Calculated properties

HCl adsorbed on Si-terminated tetragonal MoSi2(112) precovered with 3.2 CH per nm², supercell area of 1.24 nm²
functional: rev-vdW-DF2
internal Cl-H bond length of the adsorbate: 1.32 Å

HCl on Si-terminated C54 TiSi2(111) with a preadsorbed chlorine density of 10.3 × 10¹⁴ atoms/cm², supercell area of 1.36 nm²
functional: rev-vdW-DF2
remark: the surface itself rearranges; the layer rearranges into a lower form than its reference; an adsorbed state may be short-lived; the layer has a lower arrangement that the search missed; may include a further rebuilding of the surface
internal Cl-H bond length of the adsorbate: 1.30 Å

HCl on Ni/Si-terminated NiSi(111) in the presence of preadsorbed silicon (2.6 × 10¹⁴ atoms/cm²), supercell area of 1.16 nm²
functional: rev-vdW-DF2
internal Cl-H bond length of the adsorbate: 1.31 Å